DFT results

indium monophosphide (InP) (F-43m, #216), tin on the indium sublattice at the P-core 30° Shockley partial dislocation, Burgers vector 1/6⟨112⟩, line along ⟨110⟩, glide plane (111), core structure: glide set, with its core atoms paired along the line, one defect per 16.7 Å of line
functional: r²SCAN
remark: this method missed its lab check in Si; includes the potential of a charged line, which depends on the cell
binding energy to the dislocation (positive if they attract, Fermi level 0.49 eV above the valence band): 0.02 eV
binding energy to the dislocation (positive if they attract, Fermi level 0.99 eV above the valence band): 0.52 eV